Calculated properties

crystal	space group	case	theory	remark	result
cubic diindium trioxide	-	(Ti<sub>In</sub> + V<sub>In</sub>) complex, charge -1, spin 1/2, on the In site with 6 O at a mean 2.18 Å and the In site with 6 O at a mean 2.19 Å, about C1 symmetry, nucleus: Ti with 6 O at 1.82 to 2.22 Å, part of the defect, 5.28 Å from the atom with the most spin	DD-PBE0 on HSE06 geometries	transition-metal guests' couplings missed their lab check; this charge is never the stable one	isotropic HFCC of titanium-47 0.02 MHz; ⁴⁷Ti anisotropic hyperfine coupling b (A∥ = a + 2b) -0.03 MHz
elemental silicon	-	point defect Ti<sub>Si</sub>, charge -1, spin 1/2, about D2d symmetry, nucleus: Ti with 4 Si at 2.50 Å, part of the defect and with the most spin	r2SCAN on HSE06 geometries	transition-metal guests' couplings missed their lab check; sensitive to the k-mesh; much of the isotropic part may be the PAW potential's error; the orbital term is left out, and may be large; in a test radical the isotropic part was over 25% off the all-electron value	isotropic HFCC of titanium-47 -8.31 MHz
wurtzite GaN	P63mc	interstitial Ti, charge +3, spin 1/2, about Cs symmetry, nucleus: Ti with 6 N at 1.83 to 2.68 Å and 5 Ga at 2.46 to 2.58 Å, part of the defect and with the most spin	PBEsol on HSE06 geometries	transition-metal guests' couplings missed their lab check; much of the isotropic part may be the PAW potential's error; the orbital term is left out, and may be large	isotropic HFCC of titanium-47 29.3 MHz
antiferrodistortive strontium titanium trioxide	-	point defect Cu<sub>Ti</sub>, charge -1, spin 1, about C1 symmetry, nucleus: Ti with 6 O at 1.87 to 2.04 Å, 3.85 Å from the atom with the most spin, mean of 3 alike	r2SCAN on HSE06 geometries	hardly checked against measurements for such a metal; some of the distortion may be the host's own; in a test radical the isotropic part was over 25% off the all-electron value	isotropic HFCC of titanium-47 -5.99 MHz; ⁴⁷Ti anisotropic hyperfine coupling b (A∥ = a + 2b) -0.79 MHz
anatase (titanium(IV) oxide)	-	point defect Cu<sub>Ti</sub>, charge -2, spin 1/2, about C2v symmetry, nucleus: Ti with 6 O at 1.86 to 2.01 Å, 3.71 Å from the atom with the most spin, mean of 2 alike	HSE06	hardly checked against measurements for such a metal	isotropic HFCC of titanium-47 -1.08 MHz; ⁴⁷Ti anisotropic hyperfine coupling b (A∥ = a + 2b) -0.36 MHz
4H-SiC	P63mc	Ti on Si's site next to a vacancy of C, 4H polytype, charge -1, spin 1/2, on the hexagonal site of C and the quasi-cubic site of Si, about Cs symmetry, nucleus: Ti with 3 C at 2.07 to 2.19 Å and 1 Si at 2.63 Å, part of the defect and with the most spin	DD-PBE0 on HSE06 geometries	transition-metal guests' couplings missed their lab check; much of the isotropic part may be the PAW potential's error; the orbital term is left out, and may be large	isotropic HFCC of titanium-47 -0.06 MHz
monoclinic hafnium(IV) oxide	-	(Ti<sub>Hf</sub> + V<sub>O</sub>) complex, charge 0, spin 1, on the O site with 3 Hf at a mean 2.08 Å, about C1 symmetry, nucleus: Ti with 6 O at 2.04 to 2.26 Å, part of the defect and with the most spin	HSE06	transition-metal guests' couplings missed their lab check; much of the isotropic part may be the PAW potential's error; the orbital term is left out, and may be large	isotropic HFCC of titanium-47 11.6 MHz
m-zirconium(IV) oxide	-	point defect Ti<sub>Zr</sub>, charge +1, spin 1/2, about C1 symmetry, nucleus: Ti with 7 O at 1.86 to 2.29 Å, part of the defect, 2.07 Å from the atom with the most spin	HSE06	transition-metal guests' couplings missed their lab check; a lower, rearranged state exists; much of the isotropic part may be the PAW potential's error; the orbital term is left out, and may be large	isotropic HFCC of titanium-47 3.26 MHz